Calculated properties

K3OsS4 (I4/mmm, #139)
functional: MACE-MPA-0 (machine-learned potential)
remark: doubtful: it relaxed to a cell whose proportions differ from the given one's by over 8%
elastic stiffness constant C44: 4.88 GPa
Poisson's ratio (Voigt–Reuss–Hill average): 0.310
longitudinal sound speed in the polycrystalline material: 3.416 km/s
transverse acoustic velocity v_T in polycrystalline form: 1.791 km/s
Debye characteristic temperature from elastic data: 188.8 K

Na2LaReN4 (I-4)
functional: PET-OMat-S (machine-learned potential)
elastic stiffness constant C44: 28.33 GPa
Poisson's ratio (Voigt–Reuss–Hill average): 0.323
longitudinal sound speed in the polycrystalline material: 4.075 km/s
transverse acoustic velocity v_T in polycrystalline form: 2.085 km/s
Debye characteristic temperature from elastic data: 265.8 K

AsBiK6 (P-6m2, #187)
functional: DFT (PBEsol)
elastic stiffness constant C44: 4.54 GPa
Poisson's ratio (Voigt–Reuss–Hill average): 0.296
longitudinal sound speed in the polycrystalline material: 2.794 km/s
transverse acoustic velocity v_T in polycrystalline form: 1.505 km/s
Debye characteristic temperature from elastic data: 145.8 K

NbRu2Al3 (P4/mmm)
functional: PET-OMat-S (machine-learned potential)
elastic stiffness constant C44: 108.1 GPa
Poisson's ratio (Voigt–Reuss–Hill average): 0.267
longitudinal sound speed in the polycrystalline material: 6.505 km/s
transverse acoustic velocity v_T in polycrystalline form: 3.670 km/s
Debye characteristic temperature from elastic data: 496.0 K

FeGaRh2 (P4/mmm, #123)
functional: PET-OMat-S (machine-learned potential)
elastic stiffness constant C44: 95.28 GPa
Poisson's ratio (Voigt–Reuss–Hill average): 0.327

In2O5Sr3Te (P4/mmm, #123)
functional: DFT (PBEsol)
elastic stiffness constant C44: 28.87 GPa
Poisson's ratio (Voigt–Reuss–Hill average): 0.325
longitudinal sound speed in the polycrystalline material: 4.617 km/s
transverse acoustic velocity v_T in polycrystalline form: 2.349 km/s
Debye characteristic temperature from elastic data: 299.7 K

Hf4FeIr3 (I4/mmm)
functional: DFT (r2SCAN)
remark: doubtful
elastic stiffness constant C44: 74.02 GPa
Poisson's ratio (Voigt–Reuss–Hill average): 0.365
longitudinal sound speed in the polycrystalline material: 4.130 km/s
transverse acoustic velocity v_T in polycrystalline form: 1.903 km/s
Debye characteristic temperature from elastic data: 247.8 K

AsBrSe (P63mc, #186)
functional: PET-OMAD-S+D3(BJ) (machine-learned potential)
elastic stiffness constant C44: 17.66 GPa
Poisson's ratio (Voigt–Reuss–Hill average): 0.270

Sr2BiI (P4/mmm)
functional: DFT (r2SCAN)
elastic stiffness constant C44: 11.77 GPa
Poisson's ratio (Voigt–Reuss–Hill average): 0.241
longitudinal sound speed in the polycrystalline material: 3.086 km/s
transverse acoustic velocity v_T in polycrystalline form: 1.803 km/s
Debye characteristic temperature from elastic data: 174.5 K

Al2HfMnO6 (R3, #146)
functional: DFT (r2SCAN)
remark: not the ground state
elastic stiffness constant C44: 90.15 GPa
largest local spin magnetic moment μ_spin: 4.329 μ_B
Poisson's ratio (Voigt–Reuss–Hill average): 0.280
longitudinal sound speed in the polycrystalline material: 7.079 km/s
transverse acoustic velocity v_T in polycrystalline form: 3.915 km/s
Debye characteristic temperature from elastic data: 604.9 K

GeSc2Se4 (Fd-3m, #227)
functional: DFT (r2SCAN)
elastic stiffness constant C44: 8.48 GPa
Poisson's ratio (Voigt–Reuss–Hill average): 0.421
longitudinal sound speed in the polycrystalline material: 3.931 km/s
transverse acoustic velocity v_T in polycrystalline form: 1.451 km/s
Debye characteristic temperature from elastic data: 165.8 K

Au3Cu2 (R-3m, #166)
functional: EAM (force field)
elastic stiffness constant C44: 32.73 GPa
Poisson's ratio (Voigt–Reuss–Hill average): 0.395
longitudinal sound speed in the polycrystalline material: 3.530 km/s
transverse acoustic velocity v_T in polycrystalline form: 1.468 km/s
Debye characteristic temperature from elastic data: 199.9 K

AgF2H (R-3m, #166)
functional: PET-MAD-S 1.6 (machine-learned potential)
elastic stiffness constant C44: 1.75 GPa
Poisson's ratio (Voigt–Reuss–Hill average): 0.466
longitudinal sound speed in the polycrystalline material: 3.385 km/s
transverse acoustic velocity v_T in polycrystalline form: 0.856 km/s
Debye characteristic temperature from elastic data: 121.2 K

Mg2GdPt9 (R-3m)
functional: PET-OMat-S (machine-learned potential)
elastic stiffness constant C44: 8.85 GPa
Poisson's ratio (Voigt–Reuss–Hill average): 0.425

Co4PtPd4 (I4/mmm)
functional: MACE-MPA-0 (machine-learned potential)
elastic stiffness constant C44: 113.0 GPa
Poisson's ratio (Voigt–Reuss–Hill average): 0.308
longitudinal sound speed in the polycrystalline material: 5.066 km/s
transverse acoustic velocity v_T in polycrystalline form: 2.667 km/s
Debye characteristic temperature from elastic data: 371.6 K

Ag2AlSc4Zn (R-3m, #166)
functional: PET-OMat-S (machine-learned potential)
elastic stiffness constant C44: 28.36 GPa
Poisson's ratio (Voigt–Reuss–Hill average): 0.314
longitudinal sound speed in the polycrystalline material: 4.829 km/s
transverse acoustic velocity v_T in polycrystalline form: 2.514 km/s
Debye characteristic temperature from elastic data: 309.0 K